Computed values

Formula; Space group; Case; Theory; Result; experiment
monoclinic Mo₄Ba₇O₁₉; C2/m, #12; -; HSE06 hybrid DFT; computed band gap 3.6 eV; -
monoclinic Mg₂Si₂As₃P; C2, #5; -; HSEsol; formation enthalpy -0.4 eV atom⁻¹; -
tetragonal dimanganese antimonide; -; -; r2SCAN meta-GGA; formation enthalpy -0.2 eV atom⁻¹; formation enthalpy -7.8 kcal/mol, or -0.113 eV/atom (298 K)
hexagonal Cd₇CaO₈(101̄2); P6̄m2, #187; -; r2SCAN meta-GGA; γ_surf 0.9 J/m2; -
Pr4GaSe3; R-3m; spin-orbit: if heavy; anisotropic Eliashberg theory in r2SCAN; r2SCAN superconducting critical temperature from the anisotropic Eliashberg equations with any spin–orbit coupling (SOC) correction applied 1.3 K; -
monoclinic BeHg₂Te₃; Cc, #9; -; HSE06 hybrid DFT; formation enthalpy -0.3 eV atom⁻¹; -
monoclinic Tm₅S₇; C2/m, #12; -; r2SCAN+rVV10, from the optical spectrum; intraband plasma energy ħω_p 2.30 eV; -
orthorhombic stannic selenide (SnSe₂); Fdd2, #43; -; Meep, on r2SCAN with the gap of HSE06; flat-lens zone efficiency η under 633 nm illumination 71 %; -
tetragonal SnPb₃; P4̄m2, #115; -; r2SCAN+rVV10; "middle principal plasma frequency normalised by the highest 1; solar-weighted absorptance of a planar surface 52 %; T_vis (daylight, 10 nm thick film) 31 %; negative of the ratio of the real to the imaginary part of the permittivity at 1550 nm 0.00; R(1550 nm) 56 %; reflectivity difference ΔR between polarisations at λ = 1550 nm 1 points"; -
cubic GaTaRh₂(110); Fm3̄m, #225; -; DFT (PBEsol); E_vac − EF 4.7 eV; -
tetragonal La₄SbTe₇; P4̄m2, #115; -; DFT (PBEsol); formation enthalpy -1.4 eV atom⁻¹; -
cubic In₂Ti₆H; Fm3̄m, #225; -; r2SCAN meta-GGA; volume per atom 16 Å3/atom; -